Computed values

r²SCAN predicts that a diamond-cubic germanium(110) slab [Fd-3m] (18.3 Å film, hydrogen-capped) has an electron affinity (EA) of 3.64 eV.
GGA-PBEsol predicts that Zr substituting for Ta in TaWMo [I4mm] (1 in 9) has a ΔE_sub of 0.50 eV.
HSE gives the (110) surface of ZnTe [F-43m] (10.6 Å film) a calculated band gap Eg of 2.50 eV. Measurements on bulk ZnTe (sphalerite, F-43m) find a band gap of 2.25 eV (at Γ).
GGA-PBE gives a neutral missing arsenic atom (v_As) (site 1 of 3) in In2Ga2PAs3 [Pmm2] (32-atom cell) (remark: doubtful) a calculated largest energy gap near the Fermi level of 0.450 eV.
GGA-PBEsol predicts that a neutral Zr-on-Fe antisite in C15 ZrFe2 [Fd-3m] (24-atom cell, Zr-rich) has a defect formation energy of 0.90 eV.
vdW-DF-C09 gives the (110) facet of niobium phosphide (NbP) [I41md] (8.2 Å film) a WF of 3.95 eV.
LDA gives a germanium dopant on an arsenic site (Ge_As) (next to 4 Ga) in InGaPAs [R3m] (1 in 8) (remark: doubtful: it includes the strain energy of another functional's geometry) a ΔE_sub of 1.05 eV.
PBE+D3 predicts that S substituting for P in CuAu-ordered InGaP2 [P-4m2] (1 in 16) (remark: doubtful: it includes the strain energy of another functional's geometry) has a ΔE_sub of 0.23 eV.